Mo5Se9Te [Cm], sheet, 1 layer by r2SCAN+D3(BJ) -> E$_{f}$ -0.62 eV/atom
Rb4GaI5 [I4], (110) surface, 15.9 Å film by MS-PBEl -> EA 1.09 eV
chalcopyrite CdGeAs2 [I-42d], Li substituting for Cd, 1 in 8 by r²SCAN -> length of lattice vector a 5.956 Å, c-axis lattice parameter 11.24 Å, mean dopant–neighbour distance over the 4 closest atoms 2.503 Å, relative change in volume per atom -1.275 %
calcium niobium oxide (Ca$_{2}$Nb$_{2}$O$_{7}$) [C2/m, #12], In$_{\mathrm{Ca}}$, 1 out of 6 by optB88-vdW -> theoretical largest eigenvalue gap in the neighborhood of the Fermi level 3.562 eV, theoretical HOMO-LUMO energy gap ΔE$_{HL}$ 0.000 eV [experiment: undoped Ca2Nb2O7 (phase not stated): band gap = 4.3 eV (powder)]